{"compound": "Al10 Ta3 Zn2", "space_group": "C2/m", "method": "r2SCAN, from the optical spectrum", "plasma energy of the free electrons [eV]": 3.01}
{"compound": "TiGeTe", "space_group": "P4/nmm", "method": "r2SCAN", "bulk modulus [GPa]": 41}
{"compound": "MnFe2TiO6", "space_group": "R3", "method": "r2SCAN+U", "formation energy [eV per atom]": -2.2}
{"compound": "Cu3 Li2 Na3 O12 Ti4", "space_group": "P-1", "method": "r2SCAN+U, of the electrons alone, at long wavelengths", "birefringence": 0.301, "refractive index": 2.224}
{"compound": "Al1 Mg7 O32 Ti16", "space_group": "P-43m", "method": "r2SCAN", "shear modulus [GPa]": 72, "Young's modulus [GPa]": 191}
{"compound": "Br4 Cl6 Cs4 Mg3", "space_group": "I4/mmm", "method": "r2SCAN", "net magnetic moment [μB per atom]": 0.0}
{"compound": "C2 Mo1 Ti2", "space_group": "C2/m", "method": "r2SCAN", "formation energy [eV per atom]": -0.7}
{"compound": "perovskite lutetium nickelate", "space_group": "Pnma", "method": "r2SCAN", "density [g/cm³]": 9.18, "energy above competing phases [meV/atom]": -23, "cohesive energy [eV/atom]": 6.00, "states at Fermi level [per eV per atom]": 0.13}
{"compound": "zinc cyanamide", "space_group": "Cmc21", "method": "r2SCAN", "calculated least direct gap [eV]": 4.02}
{"compound": "Al1 As3 Te6", "space_group": "Cm", "system": "gap: HSE06, wavelength: 2000, thickness: 500", "method": "r2SCAN", "calculated Kane energy of the transition across the least direct gap [eV]": 2.14}
{"compound": "gallium antimonate", "space_group": "I41md", "system": "temperature: 300, bands: hse06, carriers: electrons, doping: 19", "method": "perturbation theory (r2SCAN)", "electronic permittivity, as AMSET was given it": 4.1}
{"compound": "chalcopyrite copper aluminum disulfide", "system": "carriers: electrons", "method": "a model fitted to full electron-phonon transport (PBEsol, on bands fitted to HSE06's)", "best power factor with electrons, as a mean over directions, by a model fitted to full matrix elements [μW/(cm K²)]": 16}
{"compound": "Al1 Cd2 K1 Te4", "space_group": "Pmn21", "method": "r2SCAN", "volume [Å³ per atom]": 37}
{"compound": "Al3 As4 In1 Se1 Zn1", "space_group": "R3m", "system": "temperature: 300", "method": "r2SCAN", "lattice thermal conductivity along c at 300 K by the Boltzmann equation in r2SCAN [W/(m K)]": 8.29}
{"compound": "Er2 O12 W3", "space_group": "Ia-3d", "method": "PBE0", "density [g/cm³]": 5.53, "energy above competing phases [meV/atom]": 58}
{"compound": "BaSrMgP2", "space_group": "Cmc21", "system": "(150) surface", "method": "r2SCAN+rVV10", "surface energy [J/m²]": 0.8}
{"compound": "Bi2 Li2 O5", "space_group": "C2/m", "method": "r2SCAN", "formation energy [eV per atom]": -1.4}
{"compound": "Ba8Bi6O21", "space_group": "P-1", "method": "r2SCAN", "net magnetic moment [μB per atom]": 0.0}
{"compound": "Ag1 Ga1 S1 Te1", "space_group": "Cc", "system": "temperature: 300", "method": "Boltzmann equation in r2SCAN", "mean lattice thermal conductivity at 300 K by the Boltzmann equation in r2SCAN [W/(m K)]": 1.06, "lattice thermal conductivity in its worst direction at 300 K by the Boltzmann equation in r2SCAN [W/(m K)]": 0.93, "ratio of the best direction's lattice thermal conductivity to the worst's at 300 K by the Boltzmann equation in r2SCAN": 1.39, "mean width of the phonons, as a share of their frequency, at 300 K by the Boltzmann equation in r2SCAN [%]": 3.58, "share of the lattice thermal conductivity that is tunnelling between modes at 300 K by the Boltzmann equation in r2SCAN [%]": 8.05}
{"compound": "Co1 Ge1 Ni1 Sb1 Zr2", "space_group": "R3m", "method": "r2SCAN", "shear modulus [GPa]": 85, "Young's modulus [GPa]": 214}
{"compound": "Si3 Tc4 W1 (001) surface", "space_group": "I4/mcm", "method": "r2SCAN", "work function [eV]": 4.5}
{"compound": "B1 N1 Nb2", "space_group": "Cmcm", "method": "r2SCAN", "net magnetic moment [μB per atom]": 0.0}
{"compound": "HfPtBi", "space_group": "F-43m", "method": "r2SCAN+rVV10", "calculated band gap [eV]": 0.0}
{"compound": "As1 Ga1 Ge2 Si4", "space_group": "Pmm2", "method": "HSE06", "calculated least direct gap [eV]": 1.03}
{"compound": "Au8 S16 Sc7 Y1 (100) surface", "space_group": "Pm", "method": "r2SCAN", "surface energy [J/m²]": 0.4}
{"compound": "Gd1 O6 Rb1 Ti2", "space_group": "Cmc21", "method": "derived from displacements and Berry phases for the dielectric response (r2SCAN)", "mean frequency of the polar vibrations [cm⁻¹]": 191}
{"compound": "In1 O1 Ti2", "space_group": "P63/mmc", "method": "r2SCAN+rVV10", "net magnetic moment [μB per atom]": 0.0}
{"compound": "Mg4B6O12Te", "space_group": "I-43m", "system": "(321) surface", "method": "r2SCAN", "remark": "may be polar", "surface energy [J/m²]": 1.2}
{"compound": "Ba1 Rb2 Sn1 Te4", "space_group": "I-42m", "method": "r2SCAN+rVV10", "shear modulus [GPa]": 4, "Young's modulus [GPa]": 12}
{"compound": "B9 C2 N9", "space_group": "R3m", "method": "r2SCAN", "formation energy [eV per atom]": -1.1}
{"compound": "Ba1 Bi2 Cd1 Cs2", "space_group": "Pmc21", "method": "r2SCAN+rVV10", "net magnetic moment [μB per atom]": 0.0}
{"compound": "ScIr(BO3)2", "space_group": "R-3", "system": "temperature: 300", "method": "HSE06", "lattice thermal conductivity in its best direction at 300 K by the Boltzmann equation in HSE06 [W/(m K)]": 28.43, "mean lattice thermal conductivity with one isotope of each element at 300 K by the Boltzmann equation in HSE06 [W/(m K)]": 25.46, "share of the heat-carrying phonons' scattering that is by four-phonon collisions at 300 K by the Boltzmann equation in HSE06 [%]": 2.5, "free path beyond which half of the heat is carried at 300 K by the Boltzmann equation in HSE06 [nm]": 79.5, "lattice thermal conductivity along a at 300 K by the Boltzmann equation in HSE06 [W/(m K)]": 28.43, "lattice thermal conductivity along b at 300 K by the Boltzmann equation in HSE06 [W/(m K)]": 28.43}